| Crystal | Space group | System | Method | Length of the most stretched B–N bond at 12.5% tensile strain [Å] | Length of the most stretched B–N bond at 15% tensile strain [Å] | Length of the most stretched B–N bond at 17.5% tensile strain [Å] | Length of the most stretched B–N bond at 20% tensile strain [Å] | Length of the most stretched B–N bond at 22.5% tensile strain [Å] |
|---|---|---|---|---|---|---|---|---|
| boron nitride | P6_3/mmc | layered hexagonal form, [10-10] tension, lateral stresses zero | r²SCAN+rVV10 | 1.632 | 1.688 | 1.756 | 1.830 | 1.919 |